First-principles data

Crystal & Symmetry & Method & Birefringence at 589 nm \\
\hline
barium scandium uranium oxide (Ba4ScU3O12) & C2/m & r2SCAN+U shifted to the HSE06 gap & 0.473 \\
sodium manganese protactinium selenide (Na2MnPa2Se6) & C2/m & r2SCAN+rVV10 shifted to the HSE06 gap & 0.464 \\
thallium lanthanum neptunium selenide (Tl3La2NpSe6) & C2/m & r2SCAN+rVV10 shifted to the HSE06 gap & 0.392 \\
rubidium rhodium fluoride (Rb6RhF12) & P-1 & r2SCAN shifted to the HSE06 gap & 0.141 \\